First-principles data

RaS₄Sr₃ in Cmmm, no. 65, Y on the Sr site (site 2 of 2), 8.33% Y substitution by HSE06 → calculated largest gap near EF 3.139 eV, calculated energy separation between the highest filled and lowest empty states 0.000 eV